Relaxed structures from a DFT study of Ar on Pt's site at the 1/2⟨110⟩ 60° dislocation in Pt (Fm-3m)

They can include metastable forms and reference structures, such as a clean host or a free molecule. Learned potentials proposed many of the starting structures, and made any amorphous part.

The defect in the dipole's cell (ArPt629), relaxed in PBEsol with the first 417 atoms held:
630
Lattice="42.2779 0 -0.6929 1.1936 27.1104 0.6847 0 0 8.3149" pbc="T T T"
Pt 24.826 0.915 -0.37
Pt 19.886 1.14 -0.294
Pt 26.504 3.087 -0.287
Pt 14.929 1.365 -0.198
Pt 28.166 5.28 -0.194
Pt 23.306 5.441 -0.23
Pt 25.012 7.633 -0.173
Pt 39.349 7.726 -0.17
Pt 41.211 3.319 -0.053
Pt 33.006 5.25 -0.098
Pt 37.839 5.403 -0.083
Pt 29.799 7.508 -0.136
Pt 34.577 7.553 -0.115
Pt 26.667 9.852 -0.117
Pt 23.578 12.271 -0.046
Pt 25.168 14.496 0.01
Pt 20.491 14.74 0.061
Pt 22.11 16.962 0.119
Pt 6.497 8.136 0.16
Pt 23.827 19.183 0.162
Pt 19.104 19.406 0.208
Pt 20.867 21.591 0.25
Pt 3.283 10.302 0.276
Pt 22.611 23.738 0.27
Pt 24.325 25.874 0.278
Pt 1.832 7.935 0.397
Pt 19.376 26.111 0.375
Pt 3.902 3.552 0.641
Pt 0.425 5.613 0.55
Pt 2.385 1.282 0.67
Pt 5.384 5.79 0.67
Pt 7.409 1.505 0.841
Pt 22.359 1.022 1.047
Pt 17.409 1.259 1.143
Pt 24.053 3.176 1.091
Pt 12.444 1.446 1.191
Pt 28.954 3.017 1.151
Pt 19.124 3.394 1.151
Pt 9.064 3.68 1.159
Pt 30.59 5.237 1.244
Pt 25.738 5.352 1.16
Pt 20.866 5.542 1.173
Pt 15.929 5.752 1.247
Pt 27.405 7.556 1.227
Pt 22.625 7.728 1.214
Pt 41.734 7.829 1.162
Pt 14.135 3.605 1.255
Pt 35.419 5.313 1.308
Pt 40.266 5.507 1.277
Pt 10.762 5.854 1.346
Pt 32.19 7.507 1.269
Pt 36.963 7.631 1.253
Pt 17.899 7.949 1.26
Pt 13.284 8.148 1.343
Pt 29.034 9.793 1.27
Pt 24.306 9.941 1.27
Pt 19.616 10.17 1.302
Pt 25.925 12.167 1.324
Pt 42.171 1.156 1.377
Pt 38.747 3.204 1.353
Pt 8.763 8.133 1.436
Pt 14.958 10.408 1.369
Pt 21.236 12.392 1.36
Pt 16.558 12.638 1.411
Pt 22.828 14.614 1.423
Pt 2.049 26.11 1.411
Pt 7.009 26.345 1.436
Pt 10.299 10.499 1.458
Pt 11.866 12.784 1.473
Pt 18.149 14.861 1.467
Pt 13.451 15.044 1.499
Pt 8.742 15.061 1.545
Pt 24.44 16.837 1.476
Pt 19.773 17.083 1.526
Pt 15.062 17.283 1.539
Pt 10.327 17.362 1.539
Pt 7.154 19.589 1.536
Pt 3.893 21.74 1.505
Pt 8.726 21.892 1.52
Pt 5.439 24.047 1.453
Pt 5.625 10.413 1.583
Pt 7.17 12.741 1.56
Pt 4.032 14.919 1.631
Pt 5.595 17.263 1.58
Pt 21.477 19.298 1.577
Pt 16.719 19.502 1.596
Pt 11.931 19.631 1.558
Pt 23.322 21.483 1.603
Pt 13.566 21.857 1.617
Pt 10.327 24.161 1.561
Pt 4.186 8.041 1.68
Pt 0.937 10.184 1.742
Pt 2.468 12.557 1.679
Pt 18.426 21.693 1.653
Pt 20.14 23.853 1.695
Pt 15.229 24.049 1.711
Pt 21.849 25.993 1.715
Pt 11.971 26.372 1.709
Pt 16.908 26.219 1.792
Pt 2.878 5.714 1.933
Pt 1.406 3.435 2.005
Pt 4.893 1.414 2.082
Pt 6.46 3.672 2.175
Pt 24.826 0.915 2.402
Pt 19.886 1.14 2.478
Pt 9.943 1.492 2.474
Pt 26.504 3.087 2.484
Pt 21.594 3.28 2.498
Pt 23.306 5.441 2.541
Pt 14.929 1.365 2.573
Pt 16.637 3.508 2.587
Pt 28.166 5.28 2.577
Pt 18.411 5.65 2.59
Pt 8.079 5.824 2.644
Pt 29.799 7.508 2.636
Pt 25.012 7.633 2.599
Pt 39.349 7.726 2.602
Pt 20.252 7.835 2.617
Pt 41.211 3.319 2.719
Pt 11.615 3.668 2.662
Pt 33.006 5.25 2.674
Pt 37.839 5.403 2.688
Pt 13.394 5.828 2.683
Pt 34.577 7.553 2.657
Pt 15.576 8.061 2.684
Pt 26.667 9.852 2.654
Pt 21.955 10.049 2.667
Pt 17.285 10.295 2.717
Pt 23.578 12.271 2.726
Pt 11.017 8.177 2.773
Pt 12.629 10.482 2.798
Pt 18.898 12.518 2.77
Pt 14.214 12.732 2.826
Pt 25.168 14.496 2.782
Pt 20.491 14.74 2.833
Pt 4.534 26.236 2.789
Pt 6.497 8.136 2.932
Pt 7.97 10.47 2.898
Pt 9.519 12.784 2.899
Pt 15.803 14.967 2.87
Pt 11.096 15.078 2.904
Pt 22.11 16.962 2.891
Pt 17.423 17.193 2.923
Pt 7.96 17.331 2.938
Pt 12.695 17.344 2.923
Pt 23.827 19.183 2.934
Pt 4.767 19.512 2.939
Pt 9.541 19.634 2.925
Pt 6.312 21.83 2.886
Pt 11.142 21.902 2.95
Pt 7.883 24.131 2.87
Pt 9.486 26.403 2.935
Pt 3.283 10.302 3.048
Pt 4.817 12.664 3.001
Pt 6.387 15.004 2.968
Pt 19.104 19.406 2.98
Pt 14.325 19.58 2.967
Pt 20.867 21.591 3.021
Pt 15.994 21.783 3.035
Pt 22.611 23.738 3.042
Pt 12.779 24.121 3.044
Pt 24.325 25.874 3.05
Pt 17.681 23.958 3.103
Pt 19.376 26.111 3.147
Pt 1.832 7.935 3.169
Pt 14.443 26.308 3.173
Pt 0.425 5.613 3.322
Pt 2.385 1.282 3.441
Pt 3.902 3.552 3.412
Pt 5.385 5.79 3.442
Pt 7.409 1.505 3.613
Pt 22.359 1.022 3.818
Pt 17.409 1.259 3.915
Pt 28.954 3.017 3.923
Pt 24.053 3.176 3.863
Pt 19.124 3.394 3.923
Pt 9.064 3.68 3.931
Pt 25.738 5.352 3.931
Pt 20.866 5.543 3.944
Pt 41.734 7.829 3.933
Pt 12.444 1.446 3.963
Pt 14.135 3.605 4.027
Pt 30.59 5.237 4.016
Pt 40.266 5.507 4.048
Pt 15.929 5.752 4.018
Pt 32.19 7.507 4.04
Pt 27.405 7.556 3.998
Pt 36.963 7.631 4.025
Pt 22.625 7.728 3.986
Pt 17.9 7.949 4.032
Pt 29.034 9.793 4.042
Pt 24.306 9.941 4.042
Pt 42.171 1.156 4.149
Pt 38.747 3.204 4.125
Pt 35.419 5.313 4.079
Pt 10.763 5.854 4.118
Pt 13.284 8.148 4.114
Pt 19.616 10.17 4.074
Pt 14.958 10.408 4.14
Pt 25.925 12.167 4.095
Pt 21.236 12.392 4.132
Pt 8.763 8.133 4.208
Pt 10.299 10.499 4.23
Pt 16.558 12.638 4.183
Pt 11.866 12.784 4.245
Pt 22.828 14.614 4.195
Pt 18.149 14.861 4.239
Pt 24.44 16.837 4.247
Pt 5.439 24.047 4.225
Pt 2.049 26.11 4.182
Pt 7.009 26.345 4.208
Pt 7.17 12.741 4.331
Pt 13.451 15.044 4.271
Pt 8.742 15.061 4.316
Pt 19.773 17.083 4.298
Pt 15.062 17.283 4.311
Pt 10.327 17.362 4.311
Pt 21.477 19.298 4.349
Pt 7.153 19.589 4.308
Pt 11.931 19.631 4.33
Pt 3.893 21.74 4.277
Pt 8.726 21.892 4.292
Pt 10.327 24.161 4.332
Pt 5.625 10.413 4.355
Pt 2.468 12.557 4.45
Pt 4.032 14.919 4.403
Pt 5.595 17.263 4.352
Pt 16.719 19.502 4.367
Pt 23.322 21.483 4.375
Pt 18.426 21.693 4.425
Pt 13.566 21.857 4.389
Pt 4.186 8.041 4.452
Pt 0.937 10.184 4.514
Pt 20.14 23.853 4.467
Pt 15.229 24.049 4.482
Pt 21.849 25.992 4.487
Pt 11.971 26.372 4.48
Pt 16.908 26.219 4.564
Pt 2.878 5.714 4.705
Pt 1.406 3.435 4.777
Pt 4.894 1.414 4.854
Pt 6.46 3.672 4.947
Pt 24.826 0.915 5.174
Pt 19.886 1.14 5.25
Pt 9.943 1.492 5.246
Pt 14.929 1.365 5.345
Pt 26.504 3.087 5.256
Pt 21.594 3.28 5.27
Pt 28.166 5.28 5.349
Pt 23.306 5.441 5.313
Pt 16.638 3.508 5.359
Pt 11.615 3.668 5.433
Pt 33.006 5.25 5.445
Pt 18.412 5.65 5.362
Pt 8.079 5.824 5.416
Pt 29.799 7.508 5.408
Pt 25.012 7.633 5.37
Pt 34.577 7.553 5.428
Pt 39.349 7.726 5.373
Pt 20.252 7.835 5.389
Pt 26.667 9.852 5.426
Pt 21.955 10.049 5.439
Pt 41.211 3.319 5.491
Pt 37.839 5.403 5.46
Pt 13.394 5.828 5.455
Pt 15.576 8.061 5.456
Pt 11.017 8.177 5.545
Pt 17.285 10.295 5.489
Pt 23.578 12.271 5.498
Pt 18.898 12.518 5.542
Pt 12.629 10.482 5.569
Pt 14.214 12.732 5.597
Pt 25.168 14.495 5.554
Pt 20.491 14.74 5.604
Pt 15.803 14.967 5.641
Pt 7.883 24.131 5.642
Pt 4.534 26.236 5.56
Pt 6.497 8.136 5.703
Pt 7.97 10.47 5.67
Pt 9.519 12.784 5.67
Pt 6.387 15.004 5.739
Pt 11.096 15.078 5.675
Pt 22.11 16.962 5.663
Pt 17.423 17.193 5.695
Pt 7.96 17.331 5.71
Pt 12.695 17.344 5.695
Pt 23.827 19.183 5.705
Pt 4.767 19.512 5.711
Pt 9.541 19.634 5.697
Pt 14.325 19.58 5.739
Pt 6.312 21.83 5.658
Pt 11.142 21.902 5.722
Pt 9.486 26.403 5.706
Pt 3.283 10.302 5.819
Pt 4.817 12.664 5.772
Pt 19.104 19.406 5.751
Pt 20.867 21.591 5.793
Pt 15.994 21.783 5.807
Pt 22.61 23.738 5.813
Pt 12.779 24.121 5.815
Pt 24.325 25.874 5.822
Pt 1.832 7.935 5.94
Pt 17.68 23.958 5.875
Pt 19.376 26.111 5.919
Pt 14.443 26.308 5.944
Pt 0.425 5.613 6.093
Pt 2.385 1.282 6.213
Pt 3.902 3.552 6.184
Pt 5.385 5.79 6.213
Pt 7.409 1.505 6.384
Pt 22.359 1.022 6.59
Pt 24.053 3.176 6.634
Pt 17.409 1.259 6.687
Pt 12.444 1.446 6.735
Pt 28.954 3.017 6.695
Pt 19.124 3.394 6.695
Pt 9.064 3.68 6.702
Pt 25.738 5.352 6.703
Pt 20.866 5.543 6.716
Pt 41.734 7.829 6.705
Pt 14.135 3.605 6.798
Pt 30.59 5.237 6.788
Pt 40.266 5.507 6.82
Pt 15.929 5.752 6.79
Pt 32.19 7.507 6.812
Pt 27.405 7.556 6.77
Pt 36.963 7.631 6.797
Pt 22.625 7.728 6.758
Pt 17.9 7.949 6.803
Pt 29.034 9.793 6.814
Pt 24.306 9.941 6.814
Pt 19.616 10.17 6.846
Pt 42.171 1.156 6.921
Pt 38.747 3.204 6.897
Pt 35.419 5.313 6.851
Pt 10.762 5.854 6.889
Pt 13.284 8.148 6.886
Pt 14.958 10.408 6.912
Pt 25.925 12.167 6.867
Pt 21.236 12.392 6.904
Pt 8.763 8.133 6.98
Pt 10.299 10.499 7.002
Pt 16.558 12.638 6.954
Pt 11.866 12.784 7.017
Pt 22.828 14.614 6.966
Pt 18.149 14.861 7.011
Pt 13.451 15.044 7.042
Pt 24.44 16.837 7.019
Pt 3.893 21.74 7.048
Pt 5.439 24.047 6.996
Pt 2.049 26.11 6.954
Pt 7.009 26.345 6.979
Pt 5.625 10.413 7.126
Pt 7.17 12.741 7.103
Pt 8.742 15.061 7.088
Pt 19.773 17.083 7.07
Pt 5.595 17.263 7.123
Pt 15.062 17.283 7.083
Pt 10.327 17.362 7.083
Pt 21.477 19.298 7.12
Pt 16.719 19.502 7.139
Pt 7.153 19.589 7.08
Pt 11.931 19.631 7.101
Pt 23.322 21.483 7.147
Pt 8.726 21.892 7.063
Pt 10.327 24.161 7.104
Pt 4.186 8.041 7.224
Pt 2.468 12.557 7.222
Pt 4.032 14.919 7.174
Pt 18.426 21.693 7.196
Pt 13.566 21.857 7.16
Pt 20.14 23.853 7.239
Pt 0.937 10.184 7.286
Pt 15.229 24.049 7.254
Pt 21.849 25.992 7.259
Pt 16.908 26.219 7.336
Pt 11.971 26.372 7.252
Pt 1.406 3.435 7.549
Pt 2.878 5.714 7.477
Pt 4.893 1.414 7.625
Pt 6.46 3.672 7.718
Pt 9.943 1.492 8.018
Pt 21.594 3.28 8.042
Pt 16.637 3.508 8.131
Pt 18.411 5.65 8.134
Pt 11.615 3.668 8.205
Pt 8.079 5.824 8.187
Pt 13.393 5.828 8.227
Pt 20.252 7.835 8.16
Pt 15.576 8.061 8.227
Pt 21.955 10.049 8.211
Pt 11.017 8.177 8.317
Pt 17.285 10.295 8.261
Pt 12.629 10.482 8.341
Pt 18.898 12.518 8.314
Pt 4.533 26.236 8.332
Pt 7.97 10.47 8.442
Pt 14.214 12.732 8.369
Pt 9.519 12.784 8.442
Pt 15.803 14.967 8.413
Pt 11.096 15.078 8.447
Pt 6.312 21.83 8.429
Pt 7.883 24.131 8.414
Pt 4.817 12.664 8.544
Pt 6.387 15.004 8.511
Pt 17.423 17.193 8.467
Pt 7.96 17.331 8.482
Pt 12.695 17.344 8.467
Pt 4.767 19.512 8.483
Pt 9.541 19.634 8.468
Pt 14.325 19.58 8.511
Pt 11.142 21.902 8.493
Pt 9.485 26.403 8.478
Pt 15.994 21.783 8.578
Pt 17.68 23.958 8.647
Pt 12.779 24.121 8.587
Pt 14.443 26.308 8.716
Pt 29.767 0.771 -0.28
Pt 40.86 10.071 -0.264
Pt 42.398 12.438 -0.335
Pt 39.258 14.585 -0.262
Pt 36.136 9.882 -0.159
Pt 37.697 12.23 -0.213
Pt 31.411 2.975 -0.138
Pt 31.404 9.771 -0.116
Pt 28.277 12.091 -0.075
Pt 32.992 12.07 -0.12
Pt 34.565 14.416 -0.138
Pt 34.714 0.768 -0.032
Pt 39.671 1.032 0.006
Pt 36.288 3.089 -0.038
Pt 29.864 14.342 -0.047
Pt 31.437 16.606 -0.031
Pt 26.771 16.723 0.059
Pt 32.952 18.916 0.066
Pt 28.446 18.978 0.101
Pt 30.584 21.248 0.171
Pt 25.75 21.375 0.187
Pt 27.566 23.544 0.19
Pt 32.529 23.446 0.305
Pt 29.28 25.708 0.25
Pt 34.3 25.581 0.583
Pt 37.817 23.58 0.736
Pt 39.32 25.855 0.724
Pt 36.407 21.321 0.816
Pt 41.327 21.532 0.849
Pt 42.805 23.831 0.772
Pt 27.289 0.84 1.025
Pt 39.943 19.192 1.01
Pt 40.048 12.325 1.116
Pt 41.608 14.691 1.059
Pt 38.45 16.826 1.137
Pt 38.499 9.968 1.182
Pt 35.344 12.136 1.226
Pt 36.912 14.463 1.195
Pt 32.257 0.725 1.258
Pt 33.852 3.003 1.316
Pt 33.772 9.809 1.256
Pt 30.634 12.053 1.292
Pt 32.217 14.34 1.301
Pt 33.775 16.651 1.306
Pt 35.251 18.96 1.278
Pt 37.188 0.901 1.389
Pt 27.515 14.4 1.37
Pt 29.101 16.642 1.407
Pt 30.7 18.935 1.475
Pt 26.156 19.065 1.526
Pt 33.665 21.286 1.496
Pt 2.389 19.414 1.585
Pt 28.226 21.304 1.554
Pt 30.059 23.493 1.586
Pt 25.09 23.633 1.615
Pt 26.801 25.783 1.632
Pt 0.877 17.059 1.676
Pt 31.788 25.655 1.738
Pt 35.27 23.425 2.032
Pt 36.824 25.707 2.084
Pt 41.83 25.992 2.111
Pt 38.882 21.425 2.239
Pt 40.324 23.713 2.159
Pt 42.298 19.305 2.318
Pt 42.398 12.436 2.437
Pt 40.804 16.939 2.439
Pt 29.769 0.781 2.488
Pt 40.86 10.071 2.509
Pt 39.258 14.58 2.514
Pt 37.577 19.094 2.487
Pt 31.413 2.978 2.633
Pt 36.134 9.873 2.614
Pt 37.698 12.209 2.564
Pt 34.562 14.388 2.642
Pt 36.123 16.699 2.608
Pt 34.725 0.785 2.743
Pt 36.293 3.094 2.734
Pt 31.403 9.776 2.655
Pt 28.278 12.091 2.695
Pt 32.99 12.074 2.653
Pt 29.867 14.344 2.725
Pt 31.437 16.626 2.749
Pt 39.678 1.035 2.775
Pt 26.769 16.721 2.83
Pt 32.979 19.009 2.78
Pt 2.99 23.943 2.838
Pt 28.454 18.983 2.882
Pt 30.952 21.294 2.89
Pt 1.478 21.64 2.904
Pt 3.234 17.17 3.007
Pt 25.785 21.383 2.957
Pt 32.668 23.449 3.035
Pt 27.584 23.557 2.967
Pt 29.288 25.723 3.022
Pt 1.68 14.809 3.074
Pt 34.333 25.61 3.358
Pt 37.826 23.576 3.522
Pt 42.815 23.834 3.537
Pt 39.336 25.86 3.5
Pt 36.363 21.313 3.581
Pt 41.347 21.534 3.61
Pt 27.291 0.842 3.799
Pt 41.608 14.692 3.831
Pt 39.953 19.194 3.757
Pt 40.048 12.325 3.889
Pt 38.451 16.836 3.912
Pt 32.265 0.731 4.032
Pt 33.771 9.809 4.029
Pt 38.499 9.968 3.956
Pt 35.344 12.133 4.003
Pt 36.914 14.465 3.966
Pt 35.272 18.95 3.997
Pt 33.854 3.005 4.09
Pt 30.634 12.054 4.065
Pt 32.217 14.347 4.075
Pt 27.514 14.399 4.141
Pt 33.769 16.672 4.085
Pt 37.193 0.905 4.161
Pt 29.101 16.643 4.178
Pt 30.719 18.946 4.214
Pt 26.154 19.064 4.287
Pt 28.267 21.314 4.299
Pt 33.575 21.282 4.314
Pt 30.107 23.506 4.325
Pt 0.878 17.06 4.449
Pt 2.386 19.414 4.354
Pt 25.094 23.635 4.384
Pt 26.803 25.786 4.405
Pt 31.801 25.672 4.494
Pt 35.241 23.414 4.816
Pt 40.386 23.734 4.92
Pt 36.824 25.705 4.858
Pt 41.853 26.006 4.881
Pt 38.967 21.434 4.981
Pt 42.299 19.307 5.098
Pt 42.398 12.437 5.208
Pt 40.8 16.949 5.212
Pt 37.606 19.106 5.233
Pt 29.773 0.776 5.263
Pt 40.86 10.071 5.28
Pt 37.697 12.228 5.34
Pt 39.258 14.586 5.286
Pt 31.413 2.977 5.406
Pt 31.404 9.772 5.426
Pt 36.136 9.881 5.388
Pt 32.992 12.072 5.423
Pt 34.566 14.417 5.413
Pt 36.1 16.784 5.403
Pt 34.722 0.774 5.518
Pt 39.684 1.044 5.549
Pt 36.289 3.09 5.508
Pt 28.277 12.09 5.467
Pt 29.863 14.342 5.496
Pt 31.436 16.614 5.528
Pt 32.978 18.951 5.531
Pt 26.771 16.722 5.602
Pt 28.448 18.979 5.643
Pt 30.681 21.264 5.631
Pt 2.994 23.943 5.61
Pt 25.758 21.377 5.72
Pt 1.482 21.639 5.678
Pt 27.582 23.55 5.728
Pt 1.68 14.808 5.846
Pt 3.234 17.171 5.778
Pt 32.617 23.462 5.779
Pt 29.29 25.716 5.789
Pt 34.324 25.593 6.139
Pt 36.606 21.527 6.296
Pt 37.965 23.663 6.279
Pt 42.822 23.834 6.316
Pt 39.366 25.89 6.273
Pt 41.346 21.535 6.397
Pt 39.928 19.204 6.545
Pt 27.292 0.835 6.57
Pt 41.608 14.694 6.602
Pt 38.499 9.971 6.727
Pt 40.05 12.327 6.66
Pt 36.908 14.514 6.736
Pt 38.444 16.858 6.678
Pt 32.254 0.719 6.804
Pt 33.772 9.808 6.8
Pt 30.633 12.048 6.835
Pt 35.344 12.152 6.772
Pt 32.213 14.327 6.842
Pt 33.781 16.694 6.85
Ar 35.176 19.614 6.792
Pt 37.179 0.895 6.935
Pt 33.849 3 6.862
Pt 27.515 14.4 6.913
Pt 29.103 16.647 6.95
Pt 30.732 18.943 6.992
Pt 26.149 19.061 7.062
Pt 2.39 19.413 7.128
Pt 28.173 21.294 7.069
Pt 32.918 21.271 7.146
Pt 30.059 23.484 7.1
Pt 0.877 17.06 7.22
Pt 25.088 23.632 7.154
Pt 26.801 25.781 7.174
Pt 31.777 25.652 7.27
Pt 35.078 23.276 7.589
Pt 36.775 25.66 7.626
Pt 40.359 23.719 7.713
Pt 41.842 25.999 7.658
Pt 38.906 21.415 7.797
Pt 42.296 19.307 7.864
Pt 40.8 16.948 7.981
Pt 37.586 19.072 8.043
Pt 36.102 16.779 8.137
Pt 2.992 23.942 8.383
Pt 1.478 21.638 8.452
Pt 1.68 14.808 8.617
Pt 3.234 17.17 8.55
